Calculated properties

- zinc-blende AsGa, Ga-site Si, defect charge +1, concentration 1e20 cm⁻³, carrier-phonon scattering not included: r2SCAN + T-matrix and Boltzmann transport (remark: this method missed its lab check on dopants that give free carriers; the defect's scattering is probably a little low) phonon heat conductivity at a temperature of 200 K 52.4 W/m·K, phonon heat conductivity at a temperature of 400 K 26.0 W/m·K, phonon heat conductivity at a temperature of 600 K 17.0 W/m·K
- Zn-site-doped InGaZnO₄ (R3m, Lu/(Lu + Zn) = 6.25 at.%, N_Lu = 7.7×10²⁰ cm⁻³), crystalline, Ga and Zn in distinct layers, ordered neutral dopants, lattice constants fixed at pristine r2SCAN values, SOC neglected: LAK on r2SCAN geometries (remark: the same calculation in HSE06 missed its lab check) Fermi level relative to the valence band maximum 3.015 eV, blue shift of the absorption edge 1.046 eV, electron Drude effective mass 0.396 mₑ, unscreened plasma energy ħω_p 1.63 eV
- single silicon atom substituted into the palladium lattice 3.9 Å beneath the (100) face: rev-vdW-DF2 (remark: this method missed its lab check on pure metals) Si-for-Pd substitution energy vs. solid silicon and palladium -1.99 eV
- a-InGaZnO (In:Ga:Zn = 2:1:1), Zn atom (bonded to 4 O; 3.72 Å from the defect) at interstitial H (charge -1; as a hydroxyl; nearest metals Ga at 2.3 Å, Ga at 2.4 Å, Zn at 2.6 Å, Zn at 2.6 Å and Zn at 2.6 Å): HSE06 on r2SCAN geometries (remark: such values missed their lab check; a learned potential made the glass; it may ionize in a larger cell; metals trap two of the electrons, and in HSE06 such forms are almost never as stable as charge +1) ⁶⁷Zn quadrupole coupling C_Q (eQV_zz/h) -10.5 MHz
- otherwise clean Si(001)-2x1 strained in plane by −3.0%, reaction SiH3* → SiH2* + H* (decomposition of an adsorbed fragment; the group's H moves to a surface Si atom that is three or more bonds from its site, and its Si atom bonds to a surface Si atom that is two bonds from its site) at the two atoms of one dimer (Si-SiH3 and Si-H), lateral cell area of 2.22 nm²: rev-vdW-DF2//r2SCAN+rVV10 (remark: not checked against measurements; a state with two lone dangling bonds may have a lower, spin-polarized form) reaction energy ΔE -0.30 eV
- Br-loss channel forming SnCl₂Br⁻ in DEA to gaseous SnCl₂Br₂: B2GP-PLYP-D3(BJ)//ωB97X-D3(BJ) (remark: not checked against measurements) minimum energy thermochemically required for the reaction at 0 K -1.12 eV
- the reaction Si2H6* → SiH3SiH2* + H* on Si-terminated C54-TiSi2(111) precovered with 8.8 Br per nm², 1.36 nm² cell: harmonic transition-state theory on RPBE//rev-vdW-DF2 (remark: the layer has a lower arrangement that the search missed; the surface itself rearranges; the search may have missed a lower arrangement of the layer; may include a further rebuilding of the surface; the layer is metastable) log10(reaction probability per collision from the gas) at 300 °C, site blocking by the layer ignored -23.5
- 180° polarization domain wall on the (010) plane of orthorhombic ZrO₂ (space group No. 29, Pca2_1), with the tetragonal pattern kept and the polar layers in register, under +1% biaxial strain normal to the polar axis: r2SCAN+rVV10 mean Zr bond length in the bulk-like region of a domain 2.170 Å, average bond length of Zr at the domain wall 2.189 Å, ⟨d(Zr)⟩, saddle point of wall motion 2.193 Å
- amorphous SiO₂ with an OH coverage of 4.1 nm⁻², etch step (*O)SiF3 + HF(g) + NH3(g) → *OH + NH3(g) + SiF4(g) (HF breaking the last Si-O back bond, with NH3 as the proton's relay; once the site has reacted with 1 HF), site with one Si atom initially bonded to three F (1.56, 1.57, 1.57 Å) and one O (1.59 Å), 1.45 nm² surface cell: r2SCAN+rVV10 (remark: one patch of a glass that a learned potential made; one site of one small amorphous model; the saddle covers only a later part of the step; the surface is metastable, as it has a lower form) Bader charge of the reacting O atom at the transition state -1.52 e, Bader charge of the reacting Si atom at the transition state 3.40 e, Bader charge of the reacting F atom at the transition state -0.86 e, Bader charge of the reacting N atom at the transition state -1.12 e
- InGaZnO₄ (amorphous), O atom (neighbours Zn at 1.93 Å (which has 4 O), Ga at 1.95 Å (4 O), Zn at 2.11 Å (5 O), In at 2.22 Å (6 O); 3.79 Å from the defect) at interstitial H (charge -1; as H on metal; nearest metals Ga at 1.9 Å, In at 1.9 Å, Ga at 3.2 Å, Ga at 3.2 Å and Ga at 3.4 Å): r2SCAN ΔSCF (remark: not checked against measurements; a learned potential made the glass; usually not the lowest form at this charge; includes a lasting rearrangement of the glass; without the cell's charged background, about 0.2 eV higher per unit of positive charge) ΔBE(O 1s) relative to the O mean in the defect-free film -0.57 eV
- YPd2Ga in Pnma, r2SCAN structure, axes c < b < a: DFT-HSE06 average Fermi velocity 4.92 ×10⁵ m/s
- Au_ads on free-standing monolayer puckered GeS: dielectric-dependent range-separated hybrid r2SCAN stable charge state at midgap Fermi level 0.00 e, maximum stable charge state 1 e, most negative stable charge state -1 e
- AlN(10-10), with one OH on each top Al and one H on each top N, after replacing 2.2 OH per nm² by Cl, reaction OH(surface) + 1/2 Cl2(g) → Cl(surface) + 1/2 O2(g) + 1/2 H2(g), 0.93 nm² cell: RPBE//r2SCAN+rVV10 (remark: not checked against measurements; the starting surface has a lower form) mean energy change of the reaction on going from zero to this coverage 1.36 eV
- unsupported (001) nanosheet comprising 6 cationic layers of orthorhombic Pca21-HfO₂, polar axis c, in-plane lattice relaxed, with areas as cut, with 1 × (OH⁻ added on the positive face and H⁺ added on the negative face) per 26 Å² cell: HSE06 on r2SCAN+rVV10 geometries (remark: not checked against measurements; sensitive to the arrangement of H; the k-mesh can miss a band edge) ionization potential E_vac − E_VBM at the positively polarized surface 7.29 eV, ionization potential (IP) of the negative polar face 7.10 eV, depth of the conduction band minimum below the vacuum level of the positive polar face 2.22 eV, electron affinity (negative polarization face) 2.03 eV, computed energy band gap (counting any surface states) 5.06 eV
- wurtzite GaN in P6₃mc, #186, Ga-site Na, charge 0, spin 1, about Cs symmetry, nucleus: Ga with 4 N at 1.93 to 1.96 Å, 1.96 Å from the atom with the most spin, mean of 2 alike: r2SCAN on HSE06 geometries ⁶⁹Ga quadrupole coupling constant 13.7 MHz, N↑ − N↓ in the atom's Voronoi cell -0.005 electrons
- gas-phase dissociation SnMe3(NHtBu) → SnMe2(NHtBu) + CH3: r2SCAN-D4//ωB97X-D3(BJ) (remark: not checked against measurements) bond dissociation energy at 0 K 2.51 eV
- N₄Si₃, Si PKA, β-Si₃N₄ type, single 56.3 eV recoil event from a site 4-fold coordinated by N, 182-atom simulation cell at 0 K, initial velocity along [-0.11 -0.13 0.24 1], 23° from head-on with a bonded atom, N lying 1.6 Å along the initial line of flight and 0.7 Å off it: RPBE on r2SCAN geometries (remark: not checked against measurements) trajectory's peak potential energy above that of the defect-free crystal 40.40 eV
- Mo(110)-(2×1) with 0.5 ML of O in threefold hollow sites, surface Mo atom (bonded to O and 10 Mo, and to C of the adsorbate; 1.1 Å below the adsorbate-free surface's top heavy atom) beside intact adsorbed 3-hexyne, 0.89 nm⁻² coverage: r2SCAN ΔSCF on r2SCAN+rVV10 geometries (remark: its lab check passed, but had no case like this; a bond of the surface opens) Mo 3d5/2 XPS peak position on a Fermi-referenced binding-energy scale calibrated with one measured line 228.23 eV, Mo 3d5/2 core-level shift with respect to the substrate line 0.34 eV, Mo 3d5/2 BE shift from the substrate line (initial-state part only) 0.39 eV, final-state (screening) contribution to the Mo 3d5/2 binding energy shift from the substrate line -0.05 eV
- CH₂CHCCH(ads) on Ru(101̄1): detailed balance with unit sticking on rev-vdW-DF2 (remark: this method missed its lab check on binding energies) log10 of the thermal desorption rate constant k_des in s⁻¹ at 200 °C -26.3, log10 of the thermal desorption rate constant k_des in s⁻¹ at 300 °C -18.4, log10 of the thermal desorption rate constant k_des in s⁻¹ at 400 °C -12.9
- Al₃Nb(103) in I4/mmm, #139, outer planes as cut: Al/Nb/Al/Al at depths of 0.0/0.6/1.2/1.7 Å, axes: 3.8 × 3.8 × 8.6 Å: rev-vdW-DF2 (remark: not checked against measurements) WF 4.49 eV
- O vacancy with added H near the amorphous SiO₂/amorphous InGaZnO₄ interface (model 2), 3.4 angstroms inside the InGaZnO₄ (amorphous) from interface 2: HISS (remark: one site in one model; includes a wider rearrangement of the stack; a lower structure may be missing; the passivant doesn't stay bonded at the defect; its depth differs with its charge; not checked against measurements) energy required to remove the H atom to a free atom, with the Fermi level at the VBM of amorphous InGaZnO₄ 6.12 eV, binding energy of H relative to a free H atom (positive if bound), Fermi level at midgap of amorphous InGaZnO₄ 4.34 eV
- anatase TiO₂ supercell of 8 formula units with 4 Ga and 4 Sb substituting for Ti, most stable configuration found, cell and ions fully relaxed, P2/c symmetry, ideal anatase axes (a ≤ b): DFT (LDA) (remark: the same calculation in r2SCAN+rVV10 missed its lab check) soft TO mode frequency for E ∥ a 236 cm⁻¹, soft phonon frequency for polarization along b 236 cm⁻¹, frequency of the c-polarised soft phonon 446 cm⁻¹, soft-mode dielectric strength normalised to the sum over all polar phonons (E ∥ a) 0.25, Δε_soft/ε_ion along b 0.25, soft-mode fraction of the ionic dielectric constant along c 0.72
- a free-standing (100) film of 8 cation layers cut from rutile (P42/mnm) TiO2, bare: PBEsol on r2SCAN+rVV10 geometries (remark: not checked against measurements; these methods wrongly put other TiO2 phases below rutile) energy relative to bulk rutile (P42/mnm) 172.3 meV per cation
- the gas-phase dissociative electron attachment e⁻ + SeH(iPr) → SeH⁻ + iPr: B2GP-PLYP-D3(BJ)//ωB97X-D3(BJ) (remark: not checked against measurements) minimum energy thermochemically required for the reaction at 0 K 0.46 eV
- Si on Ta's site in amorphous TaC, mean over sites: RPBE on r2SCAN geometries (remark: not checked against measurements; a learned potential made the glass; only 2 sites gave a value; sites were chosen for an easy hop of the host's atom) migration energy for exchange with a neighbouring Ta vacancy 0.50 eV
- gas-phase DEA reaction WF₂Cl₂ + e⁻ → WF₂Cl + Cl⁻: B2GP-PLYP-D3(BJ)//ωB97X-D3(BJ) (remark: not checked against measurements) minimum energy thermochemically required for the reaction at 0 K 0.25 eV
- CZr in Fm3̄m, #225, H bound to the Zr vacancy, H with 5 Zr in its coordination shell, host C pushed out of the lattice sites: DFT-r2SCAN nearest H–Zr separation 2.18 Å, off-centre distance of hydrogen from the closest ideal carbon site (vacated) 0.28 Å, shortest H–V_Zr distance 2.6 Å
- diamond-cubic Ge in Fd3̄m, #227, complex of a substitutional P atom and a substitutional P atom, ground-state configuration in each charge state: DD-r2SCAN lowest principal value of the force dipole tensor at defect charge q = 0 (positive when it dilates the crystal) -6.8 eV, intermediate principal elastic dipole component, charge 0 (sign convention: positive = expansive) -6.8 eV, largest principal value of the elastic dipole tensor in charge state 0 (positive for lattice expansion) 12.7 eV
- polar Pca2₁ ZrO₂ containing Er on 6.25% of cation sites together with compensating O-site vacancies on 1.56% of O sites, (001) film, in-plane biaxial strain 0%, a single quasi-random Zr₃₀Er₂O₆₃ configuration: DFT-r2SCAN (remark: not checked against measurements) lattice parameter a 5.294 Å, unit-cell parameter b 5.086 Å, cell parameter c 5.124 Å
- AlH₂* + NiCl₂* → AlH₂Cl* + NiCl* step on the (110) surface of NiAl with mixed Al/Ni termination: r2SCAN+rVV10//rev-vdW-DF2 (remark: the same calculation in rev-vdW-DF2 missed its lab check; the saddle is only one stage's, and another may be higher; DFT didn't follow the whole path) energy barrier measured from the isolated adsorbed reactants 0.16 eV
- CH₂CCHCCH₂/NiSi(010) (Ni/Si-terminated, axis convention b < a < c): r2SCAN+rVV10//rev-vdW-DF2 (remark: the same calculation in rev-vdW-DF2 missed its lab check) reaction energy of formation from gaseous CH₄ and gaseous H₂ 4.65 eV
- Pu2C3-type C₃Y₂, r²SCAN geometry: DFT-PBEsol Sharvin conductance per unit area through the (001) plane 0.147 ×10¹⁵ S/m², Sharvin conductance per unit area through the (110) plane 0.150 ×10¹⁵ S/m², Sharvin conductance per unit area through the (111) plane 0.152 ×10¹⁵ S/m²